[r2SCAN+rVV10] scheelite-type BiAsO4: self-trapping energy E_ST of a hole = 0.11 eV, self-trapped hole (STH) level above E_v = 0.88 eV
[r2SCAN, against HSE06's band edges] ZnGaAl2SiN5 [P21], Hf on Ga's site: donor level below the CBM = 0.53 eV, energy separation between the deepest defect level and the nearest band edge = 0.53 eV
[r²SCAN] SrLa2Al3O9(11-21) [P-3m1, trigonal]: surface formation energy = 1.3 J m-2
[r²SCAN] YAgTe2(100) [P-421m, tetragonal]: surface formation energy = 0.5 J m-2
[r2SCAN+U] K2Ni2Ti2O7(10-11) [P-31m, trigonal]: IP = 3.8 eV
[the study of a defect (r2SCAN+rVV10, against HSE06's band edges)] HfSnSe3 [Pnma], interstitial H: defect formation energy E_f (E_F at midgap, most favorable chemical potentials) = 1.53 eV
[r2SCAN+rVV10] CsNaF2 [Pnma], (001) surface: IP = 6.5 eV
[the study of adsorption in HSE06 (starting from r2SCAN's structures)] Sr4HfTi2O10(001) [P21, monoclinic]: adsorption energy E_ads of CO calculated with the HSE06 hybrid functional = -0.83 eV
[r2SCANh] zinc-blende ZnS: computed smallest direct band-gap energy E_g,dir = 3.37 eV, crystallographic density D_x = 4.13 g/cm^3, E_compound − E_competing phases = -620 meV/atom [lab value: band gap = 3.54 eV (sphalerite, 298 K), density = 4.1 g/cm³ (sphalerite)]
[r2SCAN+rVV10] Ag2ZnGeSe4 [I-42m, tetragonal]: heat of formation = -0.3 eV atom⁻¹
[r²SCAN] Fe6Rh7Ga [R-3, rhombohedral]: V/N = 13 Å3/atom
[r²SCAN] Sc2HfZrCN3 [R3m, rhombohedral]: heat of formation = -1.9 eV atom⁻¹